rock-salt indium nitride (shear strain of +2.25% between the [110] and [001] directions) was studied in SCAN, where its energy relative to the unstrained structure equals 2.512 meV/atom and its tangential stress equals 2.793 GPa.

Within EAM (force field), iron (space group Im-3m, no. 229) (-1.6% (001) biaxial strain) is found to have an energy relative to the unstrained structure of 4.036 meV/atom and an average in-plane normal stress (+ tensile, − compressive) of -3.465 GPa.

Within PET-OMAD-S (machine-learned potential), 8H-zinc sulfide ((0001) plane strained biaxially by -3%, remaining dimensions unchanged) is found to have an energy relative to the unstrained structure of 21.09 meV/atom and an average in-plane normal stress (+ tensile, − compressive) of -6.240 GPa.

pyrophanite (manganese titanate) (shear strain of +1.12% between the [1-100] and [11-20] directions) was studied in rigid-ion Morse (force field), where its energy relative to the unstrained structure equals 0.399 meV/atom and its tangential stress equals 1.013 GPa.

ordered W0.75Mo0.25O3 (space group P4/mmm, no. 123) (+2.4% (110) biaxial strain) was studied in SevenNet-0 (machine-learned potential), where its energy relative to the unstrained structure equals 19.30 meV/atom and its average in-plane normal stress (+ tensile, − compressive) equals 8.709 GPa.

ordered Hg0.4Zn0.6Se0.2Te0.8 (space group Imm2, no. 44) (+1.5% (001) biaxial strain) was studied in DFT-LDA (remark: doubtful), where its energy relative to the unstrained structure equals 1.957 meV/atom.

ordered Si0.875Ge0.125 (space group P-43m, no. 215) ((001) plane strained biaxially by +2.4%, remaining dimensions unchanged) was studied in GFN1-xTB (tight binding), where its energy relative to the unstrained structure equals 13.48 meV/atom and its average in-plane normal stress (+ tensile, − compressive) equals 3.714 GPa.

Within GFN1-xTB (tight binding), Ge5Sn (space group P2/m, no. 10) ((001) plane strained biaxially by +2.4%, remaining dimensions unchanged) is found to have an energy relative to the unstrained structure of 13.02 meV/atom and an average in-plane normal stress (+ tensile, − compressive) of 3.235 GPa.

Cd6S3SeTe2 (space group P3m1, no. 156) (+2% (11-20) biaxial strain) was studied in DFT-LDA, where its energy relative to the unstrained structure equals 5.061 meV/atom and its average in-plane normal stress (+ tensile, − compressive) equals 1.554 GPa.

Within RPBE+D3, rock-salt rubidium fluoride (space group Fm-3m, no. 225) (-3% (110) biaxial strain) is found to have an energy relative to the unstrained structure of 6.665 meV/atom and an average in-plane normal stress (+ tensile, − compressive) of -1.267 GPa.

Within DFT (r2SCAN), Rb4Pd3Ni3S8 (space group C2, no. 5) ((001) plane strained biaxially by +2%, remaining dimensions unchanged) is found to have an energy relative to the unstrained structure of 3.276 meV/atom and an average in-plane normal stress (+ tensile, − compressive) of 1.045 GPa.

Within MACE-MPA-0 (machine-learned potential), HfW3Mo2N6 (space group P-3m1, no. 164) (-2% (0001) biaxial strain) is found to have an energy relative to the unstrained structure of 21.43 meV/atom and an average in-plane normal stress (+ tensile, − compressive) of -17.61 GPa.

An atomically thin sheet of ordered W0.5Mo0.5Te2 (-1% uniaxial strain along the shortest lattice vector) was studied in MACE-MPA-0 (machine-learned potential), where its energy relative to the unstrained structure equals 0.663 meV/atom and its σ2D (uniaxial, tensile positive) equals -0.579 N/m.

Within DFT (PBE), GaAlWO6 (space group P-421m, no. 113) ((001) plane strained biaxially by +1%, remaining dimensions unchanged) is found to have an energy relative to the unstrained structure of 2.203 meV/atom and an average in-plane normal stress (+ tensile, − compressive) of 4.193 GPa.

Within rigid-ion Morse (force field), Si2GeO6 (space group C222, no. 21) (+3% (100) biaxial strain) is found to have an energy relative to the unstrained structure of 16.14 meV/atom and an average in-plane normal stress (+ tensile, − compressive) of 5.801 GPa.

Cd3S2Se (space group P3m1, no. 156) (+1% [0001] uniaxial strain) was studied in DFT (PBEsol), where its energy relative to the unstrained structure equals 0.459 meV/atom and its uniaxial tensile stress (negative in compression) equals 0.682 GPa.

Within PET-OMat-S+D3(BJ) (machine-learned potential), Bi4AsTe4I (space group C2/m) (+3% biaxial strain in the (100) plane, other dimensions held) is found to have an energy relative to the unstrained structure of 15.34 meV/atom and an average in-plane normal stress (+ tensile, − compressive) of 2.278 GPa.

A sheet of C (+2.25% uniaxial strain in its plane, at right angles to a shortest lattice vector, other dimensions held) was studied in PET-MAD-S 1.6 (machine-learned potential), where its energy relative to the unstrained structure equals 11.83 meV/atom and its σ2D (uniaxial, tensile positive) equals 6.383 N/m.

Within GFN1-xTB (tight binding), ordered GaP0.5As0.5 (space group P3m1, no. 156) (shear strain of +1.5% between the [11-20] and [1-100] directions) is found to have an energy relative to the unstrained structure of 0.562 meV/atom and a tangential stress of 0.522 GPa.

Sr2Pt2Cd (space group Immm, no. 71) (shear strain of +4.5% between the [100] and [010] directions) was studied in PET-OMAD-S (machine-learned potential), where its energy relative to the unstrained structure equals 5.679 meV/atom and its tangential stress equals 1.704 GPa.

praseodymium cuprate (space group I4/mmm, no. 139) (-2% [100] uniaxial strain) was studied in CHGNet 0.3.0 (machine-learned potential), where its energy relative to the unstrained structure equals 1.946 meV/atom and its uniaxial tensile stress (negative in compression) equals -2.399 GPa.

Within SevenNet-l3i5+D3(BJ) (machine-learned potential), germanium carbide (space group P3m1, no. 156) ((0001) plane strained biaxially by -4.5%, remaining dimensions unchanged) is found to have an energy relative to the unstrained structure of 81.92 meV/atom and an average in-plane normal stress (+ tensile, − compressive) of -27.44 GPa.

Ti4AlN3 (space group P63/mmc) (+2% biaxial strain in the (0001) plane, other dimensions held) was studied in WC, where its energy relative to the unstrained structure equals 14.22 meV/atom and its average in-plane normal stress (+ tensile, − compressive) equals 9.867 GPa.

Within PET-OMat-S (machine-learned potential), RuCoNiSi6 (space group P3m1, no. 156) ((10-10) plane strained biaxially by +1.5%, remaining dimensions unchanged) is found to have an energy relative to the unstrained structure of 6.382 meV/atom and an average in-plane normal stress (+ tensile, − compressive) of 4.857 GPa.

Within r2SCAN+D3(BJ), ordered W0.25Mo0.75S1.5Te0.5 (space group Imm2, no. 44) (-3% (010) biaxial strain) is found to have an energy relative to the unstrained structure of 29.84 meV/atom and an average in-plane normal stress (+ tensile, − compressive) of -8.199 GPa.

Si6Ge5Sn (space group Cm, no. 8) (shear strain of +4.5% between the [010] and [100] directions) was studied in PET-OMAD-S (machine-learned potential), where its energy relative to the unstrained structure equals 4.358 meV/atom and its tangential stress equals 1.378 GPa.

Cd2PI (space group P3m1, no. 156) ((0001) plane strained biaxially by -2.4%, remaining dimensions unchanged) was studied in DFT-LDA, where its energy relative to the unstrained structure equals 13.03 meV/atom and its average in-plane normal stress (+ tensile, − compressive) equals -3.060 GPa.

Within PET-MAD-S 1.6 (machine-learned potential), KHg2 (space group Imma, no. 74) (-2.4% [100] uniaxial strain) is found to have an energy relative to the unstrained structure of 0.995 meV/atom and a uniaxial tensile stress (negative in compression) of -0.395 GPa.

Within DFT (PBEsol), ordered In0.5Al0.5Sb (space group Pmn21, no. 31) (-1.5% (100) biaxial strain) is found to have an energy relative to the unstrained structure of 4.100 meV/atom and an average in-plane normal stress (+ tensile, − compressive) of -1.372 GPa.

w-aluminum nitride (+0.75% (0001) biaxial strain) was studied in LAK, where its energy relative to the unstrained structure equals 1.760 meV/atom and its average in-plane normal stress (+ tensile, − compressive) equals 3.651 GPa.

Within PET-OMAD-S (machine-learned potential), w-boron nitride (+0.75% (0001) biaxial strain) is found to have an energy relative to the unstrained structure of 2.104 meV/atom and an average in-plane normal stress (+ tensile, − compressive) of 7.529 GPa.

Within DFT (PBEsol), MgZn2O3 (space group Cmc21, no. 36) (+3% (001) biaxial strain) is found to have an energy relative to the unstrained structure of 12.23 meV/atom and an average in-plane normal stress (+ tensile, − compressive) of 5.276 GPa.